Calculated properties

Ti9O2N4 (P-3c1) by r2SCAN -> crystal density 5.17 g cm⁻³, energy relative to competing phases 42 meV/atom, energy of cohesion 6.31 eV per atom, DOS(EF) 0.42 per eV per atom
Al2Ti2S7 (No. 164) by vdW-DF3-opt2 -> net magnetic moment μ 0.00 μ_B/atom
CuMoO4(001) (No. 11) by HSE06, as a correction to r2SCAN+rVV10 (remark: about 1.2 eV less on a face of like energy) -> ionization potential from the HSE06 hybrid functional 9.95 eV, HSE06 electron affinity of the most stable surface 6.24 eV
ZnP2 (No. 92), Si on the P site by the study of a defect (r2SCAN, against HSE06's band edges) -> mid-gap defect formation energy in the most favourable chemical-potential limit 1.39 eV
Lu2Mg2Si2Te (No. 166) by r2SCAN+rVV10 -> crystal density 5.86 g cm⁻³, energy relative to competing phases 78 meV/atom, energy of cohesion 4.31 eV per atom
Ru2HfGa (Fm-3m) by r2SCAN -> area-averaged γ of the equilibrium crystal shape (ECS) 2.20 J m⁻², flatness of the Wulff polyhedron 1, crystal elongation from the Wulff construction 1, Wulff crystal sphericity 0.96, E_f of a 5 nm nanoparticle -0.381 eV per atom
Sr2Ca3V3O13 (No. 147) by r2SCAN+U -> compression modulus 80 GPa
TlSc3O5(101) (No. 62) by r2SCAN -> surface energy per unit area 0.89 J m⁻²